Computed values

CuGeO₂ (No. 129) by rVV10 -> mean density of states in a window of roughly ±0.2 eV centred on E_F 0.269 states/eV per atom
MoReSe₄ (No. 187) by LDA -> mean density of states in a window of roughly ±0.2 eV centred on E_F 0.631 states/eV per atom
Li₃Ga (No. 225) by PBE -> mean density of states in a window of roughly ±0.2 eV centred on E_F 0.401 states/eV per atom, mean Fermi velocity ⟨v_F⟩ 8.071 10⁵ m/s
ScTiSO₆ (No. 149) by PBE -> mean density of states in a window of roughly ±0.2 eV centred on E_F 0.417 states/eV per atom
HfTa3C4 (Pm-3m) by r2SCAN -> mean density of states in a window of roughly ±0.2 eV centred on E_F 0.268 states/eV per atom, G_Hill 237.9 GPa, Young's modulus E in the Hill approximation 570.9 GPa, elastic modulus C11 718.4 GPa, elastic modulus C12 116.1 GPa, elastic modulus C44 203.1 GPa
LaRu3Si2 (P6/mmm) by LDA -> mean density of states in a window of roughly ±0.2 eV centred on E_F 0.942 states/eV per atom
TiSeTe, two-dimensional (2D) nanosheet by LDA -> mean density of states in a window of roughly ±0.2 eV centred on E_F 0.521 states/eV per atom
Au4In3Sn (Pmm2), -3.6% uniaxial strain along [001] by PBE -> mean density of states in a window of roughly ±0.2 eV centred on E_F 0.327 states/eV per atom, applied uniaxial stress (σ > 0 for tension) -1.896 GPa
PdPtNi₆ (No. 25), (100)-layered antiferromagnetic order by r2SCAN -> mean density of states in a window of roughly ±0.2 eV centred on E_F 1.703 states/eV per atom, spin polarisation near the Fermi level 0.98 %, maximum site-projected spin moment 0.758 μ_B
MnP-type zirconium monotelluride, +0.5% [100] uniaxial strain by PBEsol -> mean density of states in a window of roughly ±0.2 eV centred on E_F 0.405 states/eV per atom
InGaNAs (P3m1), +3% uniaxial strain along [0001] by PBE+D3(BJ) -> mean density of states in a window of roughly ±0.2 eV centred on E_F 0.126 states/eV per atom, energy difference ΔE with respect to the unstrained lattice 7.887 meV atom⁻¹, applied uniaxial stress (σ > 0 for tension) 4.343 GPa
NbMoS₄, two-dimensional (2D) nanosheet, in-plane uniaxial ε = +2%, ⊥ shortest lattice translation by GFN1-xTB (tight binding) -> mean density of states in a window of roughly ±0.2 eV centred on E_F 0.872 states/eV per atom, energy difference ΔE with respect to the unstrained lattice 2.683 meV atom⁻¹, 2D uniaxial stress σ (positive in tension) 1.258 N/m
EuTiO3 (I4/mcm) by r2SCAN (remark: doubtful) -> mean density of states in a window of roughly ±0.2 eV centred on E_F 0.551 states/eV per atom, spin polarisation near the Fermi level 73.97 %
Ta₃Se₄S₂, two-dimensional (2D) nanosheet, at the lattice parameters of Pt₃Se₄S₂ by PBE -> mean density of states in a window of roughly ±0.2 eV centred on E_F 0.531 states/eV per atom
Zr₄C₃N (No. 221) by r2SCAN -> mean density of states in a window of roughly ±0.2 eV centred on E_F 0.178 states/eV per atom, G_Hill 183.3 GPa, Young's modulus E in the Hill approximation 438.5 GPa, elastic modulus C11 498.6 GPa, elastic modulus C12 111.1 GPa, elastic modulus C44 176.7 GPa
GdZn (No. 221), at 4 gigapascals by PBE (remark: doubtful) -> mean density of states in a window of roughly ±0.2 eV centred on E_F 0.925 states/eV per atom, mean Fermi velocity ⟨v_F⟩ 3.479 10⁵ m/s
PtAg (No. 187), uniaxial strain ∥ [0001]: +2.25%, transverse dimensions constant by AM05 -> mean density of states in a window of roughly ±0.2 eV centred on E_F 0.394 states/eV per atom, mean Fermi velocity ⟨v_F⟩ 8.712 10⁵ m/s, energy difference ΔE with respect to the unstrained lattice 6.894 meV atom⁻¹, applied uniaxial stress (σ > 0 for tension) 6.206 GPa
Zr₂CN (No. 123) by PBE -> mean density of states in a window of roughly ±0.2 eV centred on E_F 0.251 states/eV per atom, mean Fermi velocity ⟨v_F⟩ 8.025 10⁵ m/s
FeB-type HfSi (Pnma), -3% biaxial strain in the (001) plane by PBE -> mean density of states in a window of roughly ±0.2 eV centred on E_F 0.250 states/eV per atom, energy difference ΔE with respect to the unstrained lattice 33.45 meV atom⁻¹, average in-plane stress (σ_xx + σ_yy)/2 (tensile > 0) -10.96 GPa
niobium (Nb) by LDA -> mean density of states in a window of roughly ±0.2 eV centred on E_F 1.465 states/eV per atom, mean Fermi velocity ⟨v_F⟩ 5.792 10⁵ m/s
FePt₂Ni (No. 123), +1% [001] uniaxial strain by PBEsol -> mean density of states in a window of roughly ±0.2 eV centred on E_F 0.872 states/eV per atom, mean Fermi velocity ⟨v_F⟩ 3.461 10⁵ m/s, spin polarisation near the Fermi level -53.92 %, maximum site-projected spin moment 3.107 μ_B, energy difference ΔE with respect to the unstrained lattice 0.719 meV atom⁻¹, applied uniaxial stress (σ > 0 for tension) 1.909 GPa
Zr₂AlC MAX phase (No. 194), +1% [0001] uniaxial strain by r2SCAN -> mean density of states in a window of roughly ±0.2 eV centred on E_F 0.314 states/eV per atom, energy difference ΔE with respect to the unstrained lattice 1.143 meV atom⁻¹, applied uniaxial stress (σ > 0 for tension) 2.112 GPa
silicon carbide (SiC) (No. 187) by PBEsol -> mean density of states in a window of roughly ±0.2 eV centred on E_F 0.283 states/eV per atom, mean Fermi velocity ⟨v_F⟩ 10.85 10⁵ m/s, ΔE relative to R3m 1235 meV atom⁻¹
BeTe (Fm-3m) by RPBE -> mean density of states in a window of roughly ±0.2 eV centred on E_F 0.309 states/eV per atom, mean Fermi velocity ⟨v_F⟩ 6.920 10⁵ m/s